Relaxed structures from a DFT study of Os on Mo's site at the 1/2⟨111⟩ 71° mixed dislocation in Mo (Im-3m)

They can include metastable forms and reference structures, such as a clean host or a free molecule. Learned potentials proposed many of the starting structures, and made any amorphous part.

The defect in the dipole's cell (Mo608Os), relaxed in PBEsol with the first 420 atoms held:
609
Lattice="37.2058 0 -0.4518 1.2365 31.0146 0.4354 0 0 8.1315" pbc="T T T"
Mo 25.064 1.937 -0.149
Mo 32.927 1.933 -0.083
Mo 28.993 4.07 -0.117
Mo 36.82 4.25 -0.085
Mo 21.181 4.267 -0.144
Mo 25.13 6.333 -0.12
Mo 32.86 6.316 -0.112
Mo 17.371 6.608 -0.111
Mo 28.992 8.49 -0.117
Mo 36.648 8.634 -0.127
Mo 21.357 8.67 -0.1
Mo 32.789 10.741 -0.128
Mo 25.204 10.775 -0.101
Mo 21.506 13.174 -0.055
Mo 13.905 9.036 0.001
Mo 17.725 11.089 -0.047
Mo 14.124 13.567 0.037
Mo 17.855 15.637 0.018
Mo 10.41 11.468 0.111
Mo 10.399 15.875 0.106
Mo 6.924 9.01 0.228
Mo 6.688 13.537 0.182
Mo 22.271 30.952 0.219
Mo 3.434 6.584 0.337
Mo 3.089 11.046 0.273
Mo 3.693 2.279 0.429
Mo 7.634 4.643 0.438
Mo 38.205 30.953 0.424
Mo 7.77 0.3 0.521
Mo 15.705 0.194 0.643
Mo 11.747 2.535 0.604
Mo 19.779 2.158 0.719
Mo 15.888 4.507 0.737
Mo 11.963 6.821 0.708
Mo 27.685 1.873 0.775
Mo 35.569 2.031 0.842
Mo 31.592 4.093 0.797
Mo 23.794 4.17 0.767
Mo 27.705 6.286 0.785
Mo 35.445 6.386 0.794
Mo 19.969 6.503 0.786
Mo 31.546 8.502 0.784
Mo 23.896 8.584 0.795
Mo 16.336 8.886 0.841
Mo 27.727 10.72 0.792
Mo 35.31 10.815 0.764
Mo 20.198 10.967 0.831
Mo 23.987 13.062 0.827
Mo 16.582 13.432 0.902
Mo 20.321 15.509 0.894
Mo 5.072 28.987 0.946
Mo 9.275 9.206 1.041
Mo 12.848 11.391 0.952
Mo 9.16 13.642 1.036
Mo 12.898 15.846 0.98
Mo 16.654 17.957 0.961
Mo 9.136 18.08 1.014
Mo 20.443 20.052 0.958
Mo 5.331 20.204 1.024
Mo 12.914 20.298 0.997
Mo 16.745 22.435 0.993
Mo 9.094 22.517 1.004
Mo 20.672 24.516 1.003
Mo 5.196 24.632 0.994
Mo 12.935 24.733 1.003
Mo 16.847 26.849 1.021
Mo 9.049 26.926 0.991
Mo 12.955 29.146 1.013
Mo 5.542 11.198 1.137
Mo 5.418 15.718 1.07
Mo 20.862 28.861 1.069
Mo 24.936 30.825 1.146
Mo 6.079 6.699 1.244
Mo 1.978 8.735 1.219
Mo 1.771 13.242 1.159
Mo 2.253 4.361 1.279
Mo 2.436 0.066 1.365
Mo 6.379 2.417 1.367
Mo 10.411 0.344 1.469
Mo 10.405 4.759 1.465
Mo 18.37 0.067 1.57
Mo 22.428 2.039 1.639
Mo 14.434 2.425 1.569
Mo 30.302 1.872 1.702
Mo 26.396 4.1 1.68
Mo 34.199 4.157 1.712
Mo 18.549 4.379 1.656
Mo 30.28 6.28 1.691
Mo 22.553 6.41 1.687
Mo 14.726 6.717 1.691
Mo 26.442 8.519 1.693
Mo 34.1 8.553 1.686
Mo 18.83 8.77 1.719
Mo 30.258 10.707 1.687
Mo 22.694 10.862 1.719
Mo 15.277 11.234 1.798
Mo 19.039 13.299 1.776
Mo 19.135 17.845 1.843
Mo 11.562 9.219 1.891
Mo 11.65 13.653 1.893
Mo 7.902 15.827 1.942
Mo 15.384 15.757 1.855
Mo 11.649 18.09 1.903
Mo 15.437 20.244 1.889
Mo 7.852 20.278 1.916
Mo 19.283 22.349 1.888
Mo 11.648 22.529 1.905
Mo 7.78 24.703 1.9
Mo 15.511 24.686 1.909
Mo 3.821 26.769 1.873
Mo 19.46 26.752 1.932
Mo 11.648 26.949 1.905
Mo 7.714 29.086 1.871
Mo 15.577 29.082 1.937
Mo 7.973 11.368 1.982
Mo 4.231 13.387 2.03
Mo 0.83 6.478 2.149
Mo 4.482 8.855 2.097
Mo 0.609 10.919 2.105
Mo 1.02 2.149 2.216
Mo 4.919 4.491 2.198
Mo 8.834 6.815 2.218
Mo 5.109 0.192 2.293
Mo 9.07 2.532 2.331
Mo 13.05 0.301 2.416
Mo 17.114 2.289 2.507
Mo 13.177 4.653 2.495
Mo 25.064 1.937 2.562
Mo 32.927 1.933 2.628
Mo 28.993 4.07 2.593
Mo 36.82 4.25 2.625
Mo 21.181 4.267 2.567
Mo 25.13 6.333 2.59
Mo 32.86 6.316 2.599
Mo 17.371 6.608 2.6
Mo 28.992 8.49 2.594
Mo 36.648 8.634 2.584
Mo 21.357 8.67 2.61
Mo 32.789 10.741 2.583
Mo 25.204 10.775 2.61
Mo 13.905 9.036 2.712
Mo 17.725 11.089 2.663
Mo 21.506 13.174 2.656
Mo 14.124 13.567 2.748
Mo 17.855 15.637 2.729
Mo 2.414 28.87 2.735
Mo 10.41 11.467 2.822
Mo 10.399 15.875 2.816
Mo 6.629 18.014 2.839
Mo 14.158 18.044 2.789
Mo 17.947 20.157 2.78
Mo 10.383 20.311 2.812
Mo 6.541 22.465 2.813
Mo 14.199 22.5 2.805
Mo 18.088 24.609 2.811
Mo 10.36 24.739 2.807
Mo 6.441 26.862 2.786
Mo 14.244 26.919 2.819
Mo 10.339 29.147 2.796
Mo 6.924 9.01 2.939
Mo 6.688 13.537 2.893
Mo 18.212 28.98 2.86
Mo 22.271 30.952 2.93
Mo 3.434 6.584 3.047
Mo 3.089 11.046 2.983
Mo 3.693 2.279 3.139
Mo 7.634 4.643 3.148
Mo 38.205 30.953 3.135
Mo 7.77 0.3 3.232
Mo 11.747 2.535 3.315
Mo 15.705 0.194 3.353
Mo 19.779 2.158 3.43
Mo 15.888 4.507 3.448
Mo 11.963 6.821 3.419
Mo 27.685 1.873 3.485
Mo 31.592 4.093 3.508
Mo 23.794 4.17 3.477
Mo 27.705 6.286 3.495
Mo 35.445 6.386 3.505
Mo 19.969 6.503 3.497
Mo 31.546 8.502 3.495
Mo 23.896 8.584 3.505
Mo 27.727 10.72 3.502
Mo 35.31 10.815 3.475
Mo 20.198 10.967 3.542
Mo 23.987 13.062 3.537
Mo 35.569 2.031 3.553
Mo 16.336 8.886 3.552
Mo 16.582 13.432 3.612
Mo 20.321 15.509 3.605
Mo 12.848 11.391 3.662
Mo 9.16 13.642 3.746
Mo 12.898 15.846 3.691
Mo 16.654 17.957 3.672
Mo 9.136 18.08 3.725
Mo 20.443 20.052 3.668
Mo 5.331 20.204 3.735
Mo 12.914 20.298 3.707
Mo 16.745 22.435 3.704
Mo 9.094 22.517 3.714
Mo 20.672 24.516 3.713
Mo 5.196 24.632 3.704
Mo 12.935 24.733 3.714
Mo 16.847 26.849 3.732
Mo 9.049 26.926 3.701
Mo 5.072 28.987 3.657
Mo 12.955 29.146 3.724
Mo 9.274 9.205 3.752
Mo 5.542 11.198 3.848
Mo 5.418 15.718 3.78
Mo 20.862 28.861 3.78
Mo 1.978 8.735 3.929
Mo 1.771 13.242 3.869
Mo 24.936 30.825 3.857
Mo 2.253 4.361 3.99
Mo 6.079 6.699 3.954
Mo 2.436 0.066 4.075
Mo 6.379 2.417 4.078
Mo 10.411 0.344 4.179
Mo 10.405 4.759 4.176
Mo 18.37 0.067 4.28
Mo 22.428 2.039 4.349
Mo 14.434 2.425 4.279
Mo 30.302 1.872 4.413
Mo 26.396 4.1 4.39
Mo 34.199 4.157 4.423
Mo 18.549 4.379 4.367
Mo 30.28 6.28 4.402
Mo 22.553 6.41 4.398
Mo 14.726 6.717 4.402
Mo 26.442 8.519 4.404
Mo 34.1 8.553 4.396
Mo 18.83 8.77 4.429
Mo 30.258 10.707 4.397
Mo 22.694 10.862 4.429
Mo 15.277 11.234 4.509
Mo 19.039 13.299 4.487
Mo 11.562 9.219 4.602
Mo 11.65 13.653 4.603
Mo 15.384 15.757 4.565
Mo 19.135 17.845 4.553
Mo 11.649 18.09 4.613
Mo 15.437 20.244 4.6
Mo 7.852 20.278 4.627
Mo 19.283 22.349 4.599
Mo 11.648 22.529 4.616
Mo 7.78 24.703 4.61
Mo 15.511 24.686 4.619
Mo 3.821 26.769 4.584
Mo 19.46 26.752 4.642
Mo 11.648 26.949 4.616
Mo 7.714 29.086 4.581
Mo 15.577 29.082 4.647
Mo 7.973 11.368 4.693
Mo 4.231 13.387 4.741
Mo 7.902 15.827 4.653
Mo 4.482 8.855 4.808
Mo 0.609 10.919 4.816
Mo 1.02 2.149 4.926
Mo 4.919 4.491 4.909
Mo 0.83 6.478 4.86
Mo 8.834 6.815 4.928
Mo 5.109 0.192 5.004
Mo 9.07 2.532 5.041
Mo 13.05 0.301 5.126
Mo 17.114 2.289 5.218
Mo 13.177 4.653 5.205
Mo 25.064 1.937 5.272
Mo 32.927 1.933 5.338
Mo 28.993 4.07 5.304
Mo 36.82 4.25 5.336
Mo 21.181 4.267 5.277
Mo 25.13 6.333 5.301
Mo 32.86 6.316 5.309
Mo 17.371 6.608 5.31
Mo 28.992 8.49 5.304
Mo 36.648 8.634 5.294
Mo 21.357 8.67 5.321
Mo 32.788 10.741 5.293
Mo 25.204 10.775 5.32
Mo 13.905 9.036 5.422
Mo 17.725 11.089 5.374
Mo 21.506 13.174 5.366
Mo 17.855 15.637 5.439
Mo 2.414 28.87 5.445
Mo 10.41 11.467 5.532
Mo 14.124 13.567 5.459
Mo 10.399 15.875 5.527
Mo 14.158 18.044 5.5
Mo 17.947 20.157 5.49
Mo 10.383 20.311 5.522
Mo 6.541 22.465 5.524
Mo 14.199 22.5 5.516
Mo 18.088 24.609 5.522
Mo 10.36 24.739 5.518
Mo 6.441 26.862 5.497
Mo 14.244 26.919 5.529
Mo 10.339 29.147 5.507
Mo 6.924 9.01 5.649
Mo 6.688 13.537 5.603
Mo 6.629 18.014 5.55
Mo 18.212 28.98 5.57
Mo 22.271 30.952 5.64
Mo 3.089 11.046 5.694
Mo 3.693 2.279 5.85
Mo 3.434 6.584 5.758
Mo 38.205 30.953 5.845
Mo 7.77 0.3 5.942
Mo 7.634 4.642 5.859
Mo 11.747 2.535 6.025
Mo 15.705 0.194 6.064
Mo 19.779 2.158 6.14
Mo 11.963 6.821 6.129
Mo 27.685 1.873 6.196
Mo 31.592 4.093 6.218
Mo 23.794 4.17 6.188
Mo 15.888 4.507 6.158
Mo 27.705 6.286 6.206
Mo 35.445 6.386 6.215
Mo 19.969 6.503 6.207
Mo 31.546 8.502 6.205
Mo 23.896 8.584 6.216
Mo 27.727 10.72 6.213
Mo 35.31 10.815 6.185
Mo 23.987 13.062 6.248
Mo 35.569 2.031 6.263
Mo 16.336 8.886 6.262
Mo 20.198 10.967 6.252
Mo 16.582 13.432 6.323
Mo 20.321 15.509 6.315
Mo 12.848 11.39 6.373
Mo 12.898 15.846 6.401
Mo 16.654 17.957 6.382
Mo 9.136 18.08 6.435
Mo 20.443 20.052 6.379
Mo 5.331 20.204 6.445
Mo 12.914 20.298 6.418
Mo 16.745 22.435 6.415
Mo 9.094 22.517 6.425
Mo 20.672 24.516 6.424
Mo 5.196 24.632 6.415
Mo 12.935 24.733 6.424
Mo 16.847 26.849 6.442
Mo 9.049 26.926 6.412
Mo 5.072 28.987 6.367
Mo 12.955 29.146 6.434
Mo 9.274 9.206 6.463
Mo 9.16 13.642 6.457
Mo 5.418 15.718 6.491
Mo 20.862 28.861 6.49
Mo 1.978 8.735 6.64
Mo 5.542 11.198 6.558
Mo 1.771 13.242 6.58
Mo 24.936 30.826 6.567
Mo 2.253 4.361 6.7
Mo 6.079 6.699 6.665
Mo 2.436 0.066 6.786
Mo 6.379 2.417 6.789
Mo 10.411 0.344 6.89
Mo 10.405 4.758 6.887
Mo 18.37 0.067 6.991
Mo 14.434 2.425 6.99
Mo 30.302 1.872 7.124
Mo 22.428 2.039 7.06
Mo 26.396 4.1 7.101
Mo 34.199 4.157 7.134
Mo 18.549 4.379 7.078
Mo 30.28 6.28 7.113
Mo 22.553 6.41 7.109
Mo 14.726 6.717 7.113
Mo 26.442 8.519 7.115
Mo 34.1 8.553 7.107
Mo 18.83 8.77 7.14
Mo 30.258 10.707 7.108
Mo 22.694 10.862 7.14
Mo 15.277 11.234 7.22
Mo 19.039 13.299 7.198
Mo 11.562 9.219 7.313
Mo 11.65 13.653 7.314
Mo 15.384 15.757 7.276
Mo 19.135 17.845 7.264
Mo 11.649 18.09 7.324
Mo 15.437 20.244 7.311
Mo 7.852 20.278 7.338
Mo 19.283 22.349 7.31
Mo 11.648 22.529 7.327
Mo 7.78 24.703 7.321
Mo 15.511 24.686 7.33
Mo 3.821 26.769 7.295
Mo 11.648 26.949 7.327
Mo 7.714 29.086 7.292
Mo 7.973 11.368 7.404
Mo 7.902 15.827 7.364
Mo 19.46 26.752 7.353
Mo 15.577 29.082 7.358
Mo 4.482 8.855 7.519
Mo 0.609 10.919 7.527
Mo 4.231 13.387 7.452
Mo 1.02 2.149 7.637
Mo 4.919 4.491 7.62
Mo 0.83 6.478 7.571
Mo 8.834 6.815 7.639
Mo 5.109 0.192 7.715
Mo 13.05 0.301 7.837
Mo 9.07 2.532 7.752
Mo 17.114 2.289 7.929
Mo 13.177 4.653 7.916
Mo 14.158 18.044 8.211
Mo 17.947 20.157 8.201
Mo 10.383 20.311 8.233
Mo 6.541 22.465 8.235
Mo 14.199 22.5 8.227
Mo 18.088 24.609 8.233
Mo 10.36 24.739 8.229
Mo 6.441 26.862 8.208
Mo 14.244 26.919 8.24
Mo 2.414 28.87 8.156
Mo 10.339 29.147 8.218
Mo 6.629 18.014 8.261
Mo 18.212 28.98 8.281
Mo 36.502 13.11 -0.169
Mo 32.738 15.19 -0.152
Mo 28.991 12.931 -0.113
Mo 25.258 15.267 -0.065
Mo 28.994 17.373 -0.097
Mo 21.605 17.722 0.013
Mo 25.372 19.794 -0.006
Mo 21.814 22.249 0.07
Mo 25.899 24.307 0.092
Mo 22.09 26.641 0.132
Mo 2.951 15.58 0.201
Mo 26.203 28.599 0.216
Mo 30.216 26.252 0.309
Mo 30.231 30.674 0.316
Mo 34.255 28.594 0.417
Mo 34.55 24.309 0.546
Mo 35.224 15.296 0.723
Mo 35.107 19.815 0.661
Mo 31.504 12.939 0.775
Mo 27.742 15.176 0.81
Mo 31.483 17.377 0.758
Mo 27.807 19.648 0.84
Os 31.416 21.76 0.758
Mo 24.064 17.592 0.889
Mo 24.311 22.136 0.949
Mo 1.461 22.284 1.025
Mo 24.746 26.517 1.048
Mo 1.179 26.657 0.961
Mo 1.667 17.774 1.085
Mo 28.613 24.211 1.067
Mo 28.89 28.485 1.178
Mo 32.982 26.347 1.331
Mo 32.87 30.714 1.264
Mo 36.944 28.736 1.359
Mo 37.558 19.97 1.521
Mo 37.205 24.436 1.454
Mo 37.692 15.436 1.591
Mo 33.955 17.479 1.61
Mo 33.755 22.006 1.589
Mo 26.483 12.977 1.711
Mo 34.011 13.004 1.661
Mo 30.24 15.146 1.686
Mo 30.236 19.545 1.692
Mo 22.787 15.384 1.771
Mo 26.521 17.462 1.754
Mo 22.921 19.932 1.837
Mo 26.755 21.993 1.79
Mo 3.993 22.385 1.917
Mo 23.266 24.411 1.899
Mo 4.139 17.907 1.96
Mo 27.449 26.375 1.998
Mo 23.524 28.733 1.991
Mo 27.591 30.719 2.08
Mo 31.769 24.152 2.233
Mo 31.564 28.477 2.159
Mo 35.529 30.823 2.205
Mo 35.711 26.52 2.298
Mo 36.177 22.16 2.416
Mo 36.503 13.109 2.542
Mo 36.414 17.628 2.473
Mo 32.675 19.648 2.517
Mo 28.991 12.931 2.598
Mo 32.738 15.191 2.56
Mo 25.258 15.266 2.646
Mo 28.988 17.363 2.615
Mo 29.121 21.815 2.586
Mo 21.605 17.722 2.723
Mo 25.374 19.793 2.703
Mo 2.829 20.1 2.849
Mo 21.813 22.248 2.781
Mo 25.9 24.305 2.807
Mo 2.605 24.542 2.804
Mo 22.09 26.641 2.842
Mo 2.951 15.58 2.912
Mo 26.203 28.597 2.927
Mo 30.222 26.247 3.016
Mo 30.231 30.673 3.027
Mo 34.252 28.59 3.125
Mo 34.55 24.318 3.258
Mo 35.223 15.298 3.432
Mo 35.106 19.815 3.37
Mo 31.504 12.939 3.486
Mo 27.743 15.178 3.522
Mo 31.481 17.377 3.468
Mo 27.805 19.643 3.55
Mo 31.395 21.792 3.467
Mo 24.065 17.592 3.6
Mo 24.31 22.135 3.66
Mo 1.458 22.285 3.737
Mo 1.179 26.656 3.672
Mo 1.667 17.775 3.795
Mo 28.647 24.192 3.769
Mo 24.745 26.516 3.76
Mo 28.89 28.484 3.887
Mo 32.984 26.357 4.043
Mo 32.869 30.715 3.974
Mo 36.944 28.736 4.069
Mo 37.556 19.971 4.233
Mo 37.203 24.435 4.167
Mo 37.692 15.436 4.301
Mo 33.954 17.482 4.319
Mo 33.726 21.997 4.291
Mo 26.483 12.978 4.421
Mo 34.01 13.005 4.372
Mo 30.241 15.146 4.398
Mo 30.241 19.558 4.397
Mo 22.787 15.384 4.482
Mo 26.522 17.461 4.467
Mo 22.921 19.932 4.548
Mo 26.755 21.993 4.495
Mo 3.994 22.385 4.628
Mo 23.265 24.411 4.61
Mo 4.139 17.908 4.671
Mo 27.455 26.369 4.705
Mo 23.524 28.733 4.701
Mo 27.591 30.719 4.791
Mo 31.565 28.479 4.871
Mo 35.529 30.821 4.915
Mo 31.779 24.198 4.962
Mo 35.713 26.521 5.01
Mo 36.157 22.161 5.128
Mo 36.414 17.627 5.183
Mo 32.675 19.645 5.237
Mo 28.991 12.931 5.308
Mo 36.503 13.109 5.252
Mo 32.739 15.189 5.268
Mo 28.995 17.377 5.326
Mo 29.103 21.806 5.313
Mo 25.258 15.266 5.357
Mo 21.605 17.722 5.434
Mo 25.373 19.795 5.414
Mo 21.811 22.249 5.491
Mo 25.905 24.304 5.516
Mo 2.604 24.542 5.515
Mo 2.951 15.58 5.622
Mo 2.828 20.1 5.559
Mo 22.09 26.641 5.553
Mo 26.204 28.598 5.637
Mo 30.219 26.259 5.724
Mo 30.231 30.673 5.737
Mo 34.253 28.59 5.836
Mo 34.544 24.313 5.969
Mo 35.222 15.299 6.143
Mo 35.103 19.815 6.082
Mo 31.504 12.939 6.197
Mo 27.743 15.178 6.232
Mo 31.484 17.381 6.183
Mo 31.385 21.81 6.178
Mo 24.064 17.592 6.31
Mo 27.805 19.647 6.267
Mo 24.314 22.137 6.37
Mo 1.459 22.284 6.447
Mo 1.179 26.657 6.383
Mo 1.666 17.775 6.506
Mo 28.656 24.198 6.479
Mo 24.747 26.516 6.468
Mo 28.89 28.484 6.598
Mo 32.87 30.715 6.685
Mo 32.994 26.363 6.76
Mo 36.944 28.736 6.78
Mo 37.555 19.971 6.942
Mo 37.201 24.434 6.876
Mo 37.693 15.435 7.011
Mo 33.963 17.466 7.029
Mo 33.715 21.998 7.018
Mo 26.483 12.977 7.132
Mo 34.011 13.004 7.082
Mo 30.241 15.147 7.107
Mo 30.239 19.564 7.115
Mo 22.787 15.384 7.192
Mo 26.522 17.462 7.176
Mo 26.753 21.994 7.212
Mo 22.921 19.933 7.258
Mo 3.994 22.385 7.338
Mo 23.265 24.412 7.32
Mo 4.14 17.908 7.381
Mo 27.452 26.375 7.414
Mo 23.524 28.733 7.411
Mo 27.591 30.719 7.501
Mo 31.566 28.48 7.581
Mo 35.529 30.822 7.625
Mo 31.713 24.188 7.667
Mo 35.712 26.521 7.72
Mo 36.165 22.16 7.833
Mo 36.415 17.628 7.895
Mo 32.68 19.644 7.941
Mo 29.111 21.849 8.034
Mo 2.603 24.542 8.225
Mo 2.828 20.099 8.269
